{"formula": "amorphous SiO2 with 4.1 OH per nm²", "case": "reaction O-[C5H13O2Si]* + Hf(OtBu)4 → O-Hf(OtBu)3* + [C5H13O2Si]OtBu (Hf(OtBu)4 = tetrakis(tert-butoxo)hafnium) at a full inhibitor layer of trimethoxy(propyl)silane (bound by Si(nPr)(OMe)3 + H* → SiC5H13O2* + CH4O; 2.8 per nm²), less one molecule per cell,, 1.45 nm² cell", "xc": "ωB97M-V//r²SCAN+rVV10", "remark": "not checked against measurements; an unconfirmed saddle; one patch of a glass that a learned potential made; the slab has a lower form", "transition-state level, with the zero of energy at the separated reactants [eV]": 0.87}
{"formula": "amorphous HfO2 with 6.7 OH per nm²", "case": "reaction HfCl4 → HfCl3* + Cl* at a full inhibitor layer of 2,2,6,6-tetramethyl-3,5-heptanedione (enol) (bound by Hthd + OH* → C11H19O2* + H2O; 1.7 per nm²), 1.19 nm² cell", "xc": "rev-vdW-DF2//r²SCAN+rVV10", "remark": "not checked against measurements; from a constrained structure, not a true saddle; one patch of a glass that a learned potential made; the top may be a constrained point on the way into the layer", "transition-state level, with the zero of energy at the separated reactants [eV]": 1.13, "increase in TS energy caused by the inhibitor, relative to the uninhibited surface, each at its best site [eV]": 2.89}
{"formula": "amorphous Si3N4 with surface densities of 4.3 NH2 and 4.3 NH per nm²", "case": "reaction [C6H4N3]* + MoO2Cl2 → Cl* + [C6H4N3]MoO2Cl at a full inhibitor layer of benzotriazole (bound by benzotriazole + NH2* → C6H4N3* + NH3; 3.4 per nm²), 1.16 nm² cell", "xc": "HSE06-D3(BJ)//r²SCAN+rVV10", "remark": "not checked against measurements; an unconfirmed saddle; its edge-sharing tetrahedra may be unusually reactive; one patch of a glass that a learned potential made; the slab has a lower form", "transition-state level, with the zero of energy at the separated reactants [eV]": 0.62, "activation energy from the adsorbed state [eV]": 1.57}
{"formula": "clean Mo(110)", "case": "reaction [C5H13O2Si]* + Mo(NtBu)2(NMe2)2 → NMe2* + [C5H13O2Si]Mo(NtBu)2(NMe2)* (Mo(NtBu)2(NMe2)2 = bis(tert-butylimido)bis(dimethylamido)molybdenum) at a full inhibitor layer of trimethoxy(propyl)silane (bound by Si(nPr)(OMe)3 → SiC5H13O2* + CH2O* + ½ H2; 2.0 per nm²), 1.54 nm² cell", "xc": "optB88-vdW//r²SCAN+rVV10", "remark": "not checked against measurements; from a constrained structure, not a true saddle", "transition-state level, with the zero of energy at the separated reactants [eV]": 1.91, "activation energy from the adsorbed state [eV]": 3.06}
{"formula": "a-C:H (36 at.% H, C96H54)", "case": "reaction C=C + HF → C(F)-CH of one molecule with one C=C bond, at one 1.35 Å bond picked as typical, with the attacked C bonded to 3 C, and the double bond's other C to 1 H and 2 C at angles of 120° and 124° to the bond", "xc": "r²SCAN+rVV10", "remark": "barely checked against measurements; the glass is a bond-switching model; probably about 0.2 eV too low, to judge by coupled cluster on molecules", "E(TS) − E(free molecule) − E(empty glass) [eV]": 1.69, "Ea (from the molecule's lowest state next to the bond) [eV]": 2.11}
{"formula": "amorphous Al2O3 with 7.2×10¹⁴ OH/cm²", "case": "reaction [C6H5N]H* + MoCp2H2 → [C6H5N]MoH(C5H5)2* + H2 (MoCp2H2 = bis(cyclopentadienyl)dihydridomolybdenum) at a full inhibitor layer of aniline (bound by aniline + OH* → C6H6N* + H2O; 4.5 per nm²), 1.11 nm² cell", "xc": "HSE06-D3(BJ)//r²SCAN+rVV10", "remark": "not checked against measurements; from a constrained structure, not a true saddle; one patch of a glass that a learned potential made; the slab has a lower form", "transition-state level, with the zero of energy at the separated reactants [eV]": 6.05, "activation energy from the adsorbed state [eV]": 6.60}
{"formula": "clean W(110)", "case": "reaction Hf(NEtMe)4 → C12H31HfN4* + H* (by C-H scission; Hf(NEtMe)4 = tetrakis(ethylmethylamido)hafnium) at a full inhibitor layer of (dimethylamino)trimethylsilane (bound by SiMe3(NMe2) → SiC5H14N* + ½ H2; 2.0 per nm²), 1.48 nm² cell", "xc": "r²SCAN+rVV10", "remark": "not checked against measurements; the inhibitors move aside, over an unknown barrier", "transition-state level, with the zero of energy at the separated reactants [eV]": 0.59, "activation energy from the adsorbed state [eV]": 1.37, "increase in TS energy caused by the inhibitor, relative to the uninhibited surface, each at its best site [eV]": 4.00, "ΔE_rxn (separated reactants → adsorbed products) [eV]": -0.63}
{"formula": "clean TiN(100) surface", "case": "reaction [C2H6N]* + Ru(chd)(CO)3 → [C2H6N]Ru(chd)(CO)2* + CO (Ru(chd)(CO)3 = tricarbonyl(1,3-cyclohexadiene)ruthenium) at a full inhibitor layer of bis(dimethylamino)dimethylsilane (bound by SiMe2(NMe2)2 → SiC4H12N* + C2H6N*; 1.1 per nm²), 1.78 nm² cell", "xc": "r²SCAN+rVV10", "remark": "not checked against measurements; a spectator ligand has slipped on or left its metal; from a constrained structure, not a true saddle; its electronic state is in doubt; the true top may be higher", "transition-state level, with the zero of energy at the separated reactants [eV]": 1.45, "activation energy from the adsorbed state [eV]": 2.42}